Simulation summary

PBE0-D3(BJ)//ωB97X-D3(BJ) run on the gas-phase dissociative ionization e⁻ + HfF2(OH)2 → HfF2(OH)⁺ + OH + 2 e⁻ (remark: not checked against measurements) finished: thermodynamic threshold energy at 0 K = 13.02 eV
PBEsol run on tetragonal P42/nmc ZrO2 with Y and W substituting 12.5% and 6.25% of the cations, respectively, cell and ions relaxed to zero stress, single Zr26Y4W2O64 SQS cell (remark: not checked against measurements; the tetragonal cell is distorted, and is tetragonal only on average) finished: minimum pseudocubic lattice parameter = 5.096 Å, intermediate pseudocubic lattice parameter = 5.121 Å, largest pseudocubic lattice parameter = 5.205 Å
r2SCAN+rVV10 run on pristine Si(100) with tilted dimers in a p(2×2) arrangement, SiHCl3 adsorbed, simulation cell cross-section 1.18 nm² finished: d(Cl_ads–Si_surf), shortest = 3.05 Å
ωB97M-V//ωB97X-D3(BJ) run on gas-phase dissociative electron attachment e⁻ + Si(OMe)2 → Si(OMe)⁻ + OCH3 (remark: not checked against measurements) finished: thermodynamic threshold energy at 0 K = 4.44 eV